{"formula": "hexagonal CsRbNi₂Cl₆", "sg": "P6̄m2", "xc": "HSE06 hybrid DFT", "remark": "doubtful: it includes the strain energy of another functional's geometry", "alloy formation enthalpy from the P63/mmc parent compounds CsNiCl₃ and RbNiCl₃ [meV atom⁻¹]": 1.878}